When an added F atom (bonded to 1 Al at 1.79 Å; 2.2 Å into the amorphous Al2O3 from the interface) at an As dangling bond (backed by two Ga and one In) with added F (charge -2; 0.7 Å into the amorphous Al2O3 from the interface) in a stack of Al2O3/In0.5Ga0.5As(110) stack is calculated with hybrid DFT (HSE06) (remark: one small model of the interface; the alloy is an ordered stand-in; the passivant doesn't stay bonded at the defect; the defect has rebonded away from its first site), the ground-state intrinsic atomic orbital charge q_IAO of F is -0.57 e.